Simulation summary

gas-phase dissociation ScCl2(NEtMe)⁻ → ScCl2⁻ + NEtMe / ωB97M-V//ωB97X-D3(BJ) (remark: not checked against measurements) / 0 K dissociation energy: 3.37 eV
tantalum (Im-3m), substitutional calcium (Ca_Ta) / LAK + defect scattering theory / specific residual resistivity (dilute limit): 7.35 μΩ cm per at.%
cubic diamond (carbon), substitutional sulfur (S_C), charge-neutral / r2SCAN / d(S–C) for the 3 closest C atoms: 1.67 angstrom / force constant k of the S–C stretch (3 nearest C atoms): 21.4 eV/Å² / interatomic distance r(S–C) to the 4th closest C atom: 1.98 angstrom / k_stretch(S–C) for the 4th nearest C: 8.5 eV/Å²
bare Ru(0001), reaction RuCpEt(CO)2 → Ru(C5H5)Et(CO)* + CO* (RuCpEt(CO)2 = dicarbonyl(cyclopentadienyl)(ethyl)ruthenium) at a full inhibitor layer of acetic acid (bound by AcOH → C2H3O2* + ½ H2; 7.6 per nm²), 1.57 nm² cell, gas at 10 Pa / transition-state theory on optB88-vdW//r²SCAN+rVV10 (remark: not checked against measurements; a surface atom is drawn up, over an unknown barrier; from a constrained structure, not a true saddle; the top may be a constrained point on the way into the layer; with estimated vibrations) / log10(k/s⁻¹) from the adsorbed state at 250 °C: -34.8
gaseous Hf(NEtMe), name: (ethylmethylamido)hafnium / PBE0-D3(BJ)//ωB97X-D3(BJ) (remark: not checked against measurements) / vertical IP: 5.94 eV / AIE: 5.81 eV
pristine (-111) facet of m-ZrO2, C atom (bonded to 3 H and C) of intact adsorbed EtOH, coverage 0.75 × 10¹⁴ cm⁻² / r²SCAN+rVV10 / C–H bond length: 1.09 angstrom / internuclear distance of the carbon-carbon bond: 1.51 angstrom / height above the topmost non-hydrogen atom of the adsorbate-free surface: 2.4 angstrom
antipolar orthorhombic (Pbca) ZrO2 with Al on 18.8% of the cation sites and compensating vacancies on 4.69% of the O sites, stress-free, one quasi-random Zr26Al6O61 cell / HSE06 on r²SCAN+rVV10 geometries (remark: not checked against measurements; the polar phase is strongly distorted) / top of the occupied states relative to that of the polar Pca2_1 phase, anion-aligned: 0.08 eV / CBM relative to the polar Pca21 phase's CBM, anion-aligned: 0.06 eV
gaseous RuOCl3⁻, anion of: trichlorooxoruthenium / ωB97M-V//ωB97X-D3(BJ) / lowest-energy spin multiplicity: 1
gaseous PbCl, name: lead monochloride / binary-encounter-Bethe (BEB) theory on Hartree-Fock orbitals with an ωB97M-V threshold (remark: not checked against measurements; too low, as an outer core shell is left out) / Maxwellian-averaged ionization rate coefficient at an electron temperature of 2 eV: 7.1e-16 m³/s / Maxwellian-averaged ionization rate coefficient at an electron temperature of 3 eV: 3.9e-15 m³/s / Maxwellian-averaged ionization rate coefficient at an electron temperature of 5 eV: 1.9e-14 m³/s / Maxwellian-averaged ionization rate coefficient at an electron temperature of 10 eV: 7.5e-14 m³/s
bare TiN(100), reaction Ru(EtCp)2 → C14H17Ru* + H* (by C-H scission, on the surface's metal atoms; Ru(EtCp)2 = bis(ethylcyclopentadienyl)ruthenium) at a full inhibitor layer of CF3COOH (bound by CF3COOH → C2O2F3* + ½ H2; 5.6 per nm²), 1.78 nm² cell, gas at 10 Pa / transition-state theory on r²SCAN+rVV10 (remark: not checked against measurements; from a constrained structure, not a true saddle; the final products' energy is unknown; with estimated vibrations) / log10 of net reaction events per site per second at 150 °C, disregarding competing reactions: -41.3 / log10 of net reaction events per site per second at 250 °C, disregarding competing reactions: -33.6 / log10 of net reaction events per site per second at 350 °C, disregarding competing reactions: -28.3
the gas-phase reaction Si(NHMe)(OMe)3 → SiH(OMe)3 + HN=CH2 / transition-state theory on CCSD(T)//PBE0-D3(BJ) (remark: not checked against measurements) / log10 of the high-pressure-limit unimolecular rate constant k∞ in s⁻¹ at 200 °C: -25.2 / log10 of the high-pressure-limit unimolecular rate constant k∞ in s⁻¹ at 300 °C: -18.6 / log10 of the high-pressure-limit unimolecular rate constant k∞ in s⁻¹ at 400 °C: -14.0
NH2 adsorbed on amorphous Si3N4 with 4.3 NH2 and 4.3 NH per nm², coverage 0.86 per nm², intact / r²SCAN+rVV10 (remark: one small patch, and a learned potential made the glass; the surface is metastable, as it has a lower form; a bond of the surface opens) / d_min(N_ads-Si_surf): 1.74 angstrom / min. d(H···N), H-bond with surface N-H as the donor: 2.07 angstrom / largest N-H bond length change, adsorbed minus free molecule: -0.011 angstrom
AlMe2Cl adsorbed on bare WC(0001), ending in W, not dissociated, surface concentration 1.14E14 cm-2 / rev-vdW-DF2 (remark: the same calculation in r2SCAN+rVV10 missed its lab check; at best metastable, as a reacted form is lower in r2SCAN+rVV10) / adsorption energy relative to ½ [AlMe2Cl]2: -1.50 eV
M-phase (P21/c) HfO2 (100) film with 6 layers of metal ions and vacuum on both sides, 1 O per face in a 27 Å² surface unit cell, each replaced with 2 Cl / one-shot HSE06 on r²SCAN+rVV10 orbitals and geometries (remark: not checked against measurements; the k-mesh can miss a band edge) / EA (bulk band edge, mean of both faces): 3.60 eV
gaseous Y(OH)3, name: trihydroxoyttrium / ωB97X-D3(BJ) / zero-point energy E_ZP: 1.012 eV / min. harmonic vib. freq.: 71 cm⁻¹ / highest harmonic vibrational frequency: 4013 cm⁻¹
bare Cu(111) versus amorphous HfO2 with 6.7 OH per nm², initial uptake of isopropoxodimethylaluminium with no inhibitor, precursor at 10 Pa / transition-state theory on rev-vdW-DF2//r²SCAN+rVV10 (no better than guessing on published processes) (remark: this method missed its lab check on sticking probabilities; first steps on ideal surfaces, not a film's selectivity; one patch of a glass that a learned potential made; the limits are for a further step that takes 1 s or no time; this approach missed its lab check on selectivity; uptake on Cu(111) may be too high; uptake on HfO2 may be too high) / lower bound on the orders of magnitude by which uptake is faster on Cu(111) than on HfO2 at 250 °C: -1.3 / lower bound on the orders of magnitude by which uptake is faster on Cu(111) than on HfO2 at 350 °C: -1.9 / upper bound on log10 of the uptake-rate ratio, Cu(111) to HfO2, at 250 °C: -0.1 / upper bound on log10 of the uptake-rate ratio, Cu(111) to HfO2, at 350 °C: -0.4
NbCoSi (Pnma), r2SCAN-relaxed structure, b < a < c / r2SCAN / ρλ along the a axis at constant λ: 65.2 ×10⁻¹⁶ Ω m² / b-axis ρ₀λ figure of merit in the constant-mean-free-path approximation: 35.5 ×10⁻¹⁶ Ω m² / ρλ along the c axis at constant λ: 45.3 ×10⁻¹⁶ Ω m² / resistivity scaling figure of merit ρλ (constant-λ approximation, from orientation-averaged σ): 45.7 ×10⁻¹⁶ Ω m²
amorphous indium-zinc oxide (1:1 In:Zn), O atom (neighbours Zn at 1.87 Å (which has 4 O), In at 2.08 Å (6 O), In at 2.20 Å (6 O); 2.63 Å from the defect) at an O vacancy (charge +1; the missing O was bonded to 1 In and 3 Zn; nearest metals In at 1.8 Å, Zn at 1.9 Å, Zn at 2.2 Å, Zn at 2.6 Å and Zn at 3.3 Å) / HSE06 on r²SCAN geometries (remark: not checked against measurements; a learned potential made the glass; it may ionize in a larger cell; this form is never the stable one in HSE06) / ¹⁷O Fermi contact term: -49.2 MHz / ¹⁷O hyperfine tensor eigenvalue closest to zero: -38.6 MHz / ¹⁷O hyperfine principal value (intermediate in magnitude): -38.7 MHz / principal ¹⁷O hyperfine coupling constant of largest magnitude: -70.3 MHz
second transition state in the aqueous oxidation of the Ge-Ge bond of GeHF2-GeH3 (a cluster model of germanium) by H2O2, 3 further explicit waters, etchant at 1 mol/L, multistep oxidation; at this point: Ge-O forms, Ge-Ge breaks, O-O breaks and H transfer / B3LYP-D4/C-PCM / Ge–Ge_LG distance (LG: leaving group): 2.549 angstrom / unsigned wavenumber of the imaginary mode: 463 cm⁻¹
interstitial F in amorphous In-Zn oxide (In:Zn = 2:1), at a site where it rests at charge -1 as a fluoride ion, with F bonded to In at 2.17 Å, In at 2.19 Å, In at 2.50 Å, Fermi level at the conduction band minimum, against ½F2 / DD-PBE0 (remark: a learned potential made the glass; not checked against measurements; one site in one model) / formation energy at charge -1: -2.79 eV
trimolybdenum silicide (Pm-3n), chemical (antisite) disorder, long-range order parameter S = 0.75, with 1 fully ordered and 0 fully disordered / r²SCAN on PBEsol geometries / N(E_F): 0.54 states/(eV atom) / ΔE per atom with respect to the ideal crystal: 0.155 eV per atom
Mg-doped wurtzite ZnO with Mg on 33.3% of cation sites, (0001) thin film, in-plane biaxial strain +2%, one Zn32Mg16O48 quasirandom supercell, homogeneous ferroelectric switching along the path through the planar h-BN-like configuration / HSE06 on r²SCAN+rVV10 geometries / calculated bandgap (at the transition state): 3.62 eV
monoclinic (P21/c) Hf0.5Zr0.5O2 with Ti on 6.25% of the cation sites, clamped to the polar phase's (001) plane at -3% biaxial strain, in its own lowest orientation, one quasi-random Hf15Zr15Ti2O64 cell / r²SCAN+rVV10 / effective coordination number of Ti: 5.8 / mean bond distance of Ti to its bonded neighbours: 1.989 angstrom / effective coordination number of Hf: 6.6 / mean bond distance of Hf to its bonded neighbours: 2.101 angstrom / effective coordination number of Zr: 6.6 / mean bond distance of Zr to its bonded neighbours: 2.110 angstrom
bare anatase TiO2(101), reaction MoO2Cl2 → MoO2Cl* + Cl* (dissociative adsorption), 1.16 nm² cell / rev-vdW-DF2//r²SCAN+rVV10 (remark: not checked against measurements) / ΔE_ads before reaction (negative if bound): -1.06 eV / reaction energy from separated reactants to product: -1.40 eV
(2×1)-reconstructed Si(100) carrying one H on every dimer atom, etch step (*Si)2(*SiH)SiH + HF(g) + H2O(g) → (*Si)2SiHF + *SiH2 + H2O(g) (HF breaking the Si-Si dimer bond, with H2O as the proton's relay), surface area of 1.18 nm² per cell / rev-vdW-DF2//r²SCAN+rVV10 (remark: not checked against measurements) / joint adsorption energy of both molecules prior to reaction, with negative values for bound states: -0.64 eV / reaction energy from the separated reactants to the separated products: -1.15 eV / reaction energy from the separated reactants to the adsorbed products, before desorption: -1.36 eV / desorption energy of the volatile product: 0.21 eV
HZO (Pc), fluorine–hydrogen complex (F_O–H_i), polar orthorhombic phase, Hf and Zr in alternate (001) planes, charge -1, spin 1/2, on the O site with 1 Hf and 2 Zr at a mean 2.11 Å, about C1 symmetry, nucleus: Zr with 6 O at 2.12 to 2.48 Å, 1 F at 2.15 Å and 1 H at 2.16 Å, with the most spin / PBEsol on HSE06 geometries (remark: hardly checked against measurements for such a metal; this charge is never the stable one; the orbital term is left out, and may be large; the isotropic part lacks core polarization) / ⁹¹Zr dipolar hyperfine term T (A∥ = a_iso + 2T): -11.5 MHz
Langmuir–Hinshelwood reaction between NH3* and Br* giving NH2* and HBr* on Mo/N-terminated beta-Mo2N(001) / harmonic transition-state theory on RPBE//rev-vdW-DF2 (remark: the program warned about an electronic state) / log10(k_f/s⁻¹) at 200 °C, per site at unit coverages: -8.0 / log10(k_f/s⁻¹) at 300 °C, per site at unit coverages: -4.6 / log10(k_f/s⁻¹) at 400 °C, per site at unit coverages: -2.2
uncovered MgO (100) crystal face, etch step Br2(g) → Br (on 1 Mg) + Br (on 1 O) (Br2 breaking its Br-Br bond), simulation cell of 1.41 nm² / r²SCAN+rVV10 (remark: the product is barely a minimum; charges from the smooth valence density) / Bader charge summed over all atoms from the incoming gas in the adsorbed-product configuration: -0.68 e
AlN(0001) with θ(NH2) = 0.75 and θ(NH3) = 0.25 per top-layer Al atom, reaction N-H* + MoO2Br2 → N-MoO2Br* + HBr, cell footprint 1.00 nm², gas pressure set to 10 Pa / transition-state theory on optB88-vdW//r²SCAN+rVV10 (remark: r2SCAN+rVV10 missed its lab check on sticking probabilities; the polar slab has an unscreened field) / log10 of the fraction of impinging molecules that react at 250 °C: -3.9
4-formula-unit perovskite SrTiO3 cell containing 1 Al and 1 Nb in place of Ti atoms, stress-free P4/m structure, most stable ordering found, pseudocubic frame with a ≤ b ≤ c / r²SCAN+rVV10 (remark: not checked against measurements) / lattice parameter a: 3.874 angstrom / unit cell parameter b: 3.874 angstrom / unit-cell dimension c: 3.917 angstrom / volume per formula unit: 58.79 Å^3 / mean interoctahedral B–X–B bond angle: 172.6 °
neutral Mg atom interacting with a neutral Co atom in vacuum, ΔE = E_pair − ΣE_atom, lowest electronic state identified / scalar-relativistic Hartree-Fock (remark: not checked against measurements) / pair potential V(r) at r = 0.15 Å: 10958.9 eV / pair potential V(r) at r = 0.2 Å: 6250.8 eV / pair potential V(r) at r = 0.25 Å: 3969.2 eV / pair potential V(r) at r = 0.3 Å: 2646.9 eV / pair potential V(r) at r = 0.35 Å: 1778.1 eV / pair potential V(r) at r = 0.4 Å: 1230.7 eV
amorphous indium gallium zinc oxide with an atomic ratio of In:Ga:Zn = 1:1:2, O atom (bonded to 1 In and 3 Zn at 1.93 to 2.13 Å), no defects, quench #1 / r²SCAN with semicore states (remark: such values missed their lab check; a learned potential made the glass) / ¹⁷O quadrupolar coupling constant C_Q: -2.33 MHz